crystal & space group & case & measured & theory & remark & ΔH_f [eV per atom] \\
\hline
ordered Ta0.5Nb0.5As0.25P0.75 & C2 & - & - & LAK & doubtful: it includes the strain energy of another functional's geometry & -0.8 \\
HfTi3O8 & C222 & - & - & LDA & doubtful: it includes the strain energy of another functional's geometry & -3.5 \\
NaLiTa2S6 & Cmmm & - & - & MACE-MPA-0 (machine-learned potential) & - & -0.9 \\
Sc4InBAs6 & P3m1 & - & - & PET-OMat-S (machine-learned potential) & - & -0.5 \\
cubic perovskite barium bismuth oxide & - & started as R32 & - & PBEsol & - & -1.9 \\
Li6EuAl6 & C2/m & - & - & PBE+U & - & -0.2 \\
Tl6ClBr5 & C2/m & - & - & LDA & doubtful: it includes the strain energy of another functional's geometry & -1.0 \\
CdZnSi & P-6m2 & - & - & PBE & - & 0.3 \\
ordered Ge0.5Si0.5O2 & Pnc2 & - & - & SCAN & doubtful: it includes the strain energy of another functional's geometry & -2.4 \\
La2TiNiS6 & Fm-3m & - & - & PBEsol & - & -1.4 \\
Cu3In2GaO6 & P-3m1 & - & - & MACE-MPA-0 (machine-learned potential) & - & -1.3 \\
antifluorite dimagnesium stannide & Fm-3m & - & formation enthalpy = -76.57 kJ/mol (antifluorite, 300 K) & LDA & - & -0.2 \\
lithium nitrate (LiNO3) & R3m & - & LiNO3 (R-3c): formation enthalpy = -482 kJ/mol (298 K) & SevenNet-l3i5+D3(BJ) (machine-learned potential) & - & -0.9 \\
PdPt3 & R-3m & - & - & WC & doubtful: it includes the strain energy of another functional's geometry & 0.0 \\
MgCdZnSe3 & P3m1 & - & - & MACE-MPA-0 (machine-learned potential) & - & -0.7 \\
Cs2TeBrF6 & Fm-3m & - & - & PBEsol & - & -2.1 \\